Cs3SbAsI9 (P3m1, trigonal) by LAK -> orientationally averaged effective hole mass (harmonic average) 0.985 m_0
YScAl2N4 (Pmm2, orthorhombic) by WC -> orientationally averaged effective hole mass (harmonic average) 0.439 m_0
In4Ga4AsP7 (Pm, monoclinic) by revTPSS -> orientationally averaged effective hole mass (harmonic average) 0.161 m_0
Mg3CdHgSSe4 (Pm) by DFT (LDA) -> orientationally averaged effective hole mass (harmonic average) 0.229 m_0
BN (boron nitride) (Fmm2, orthorhombic), nanosheet, number of layers: 4 by DFT (LDA) (remark: doubtful: this method may have relaxed the cell to another structure than the given one) -> orientationally averaged effective hole mass (harmonic average) 1.109 m_0
Hf2S3Se (Cm) by r2SCAN+D3(BJ) (remark: doubtful) -> orientationally averaged effective hole mass (harmonic average) 0.346 m_0
Na4SeSO8 (F222, orthorhombic) by DFT-PBEsol (remark: doubtful) -> orientationally averaged effective hole mass (harmonic average) 5.077 m_0
InTe (indium monotelluride) (R3m, rhombohedral), nanosheet, number of layers: 3 by PBE+D3(BJ) -> orientationally averaged effective hole mass (harmonic average) 0.902 m_0
CuAlSSe (Cc, monoclinic) by DFT-PBE -> orientationally averaged effective hole mass (harmonic average) 0.492 m_0
Sr3AsBr3 (Pm-3m) by DFT (LDA) -> orientationally averaged effective hole mass (harmonic average) 0.314 m_0, Hill-averaged shear modulus GH 21.84 GPa, isotropic Young's modulus in the Voigt–Reuss–Hill (VRH) scheme 54.74 GPa, elastic stiffness c11 93.10 GPa, elastic stiffness c12 8.94 GPa, elastic stiffness c44 13.62 GPa
ordered Sn0.75Si0.25S2 (C2, monoclinic) by r2SCAN+rVV10 -> orientationally averaged effective hole mass (harmonic average) 1.057 m_0
ScSnSbTe4 (R3m) by rev-vdW-DF2 -> orientationally averaged effective hole mass (harmonic average) 0.385 m_0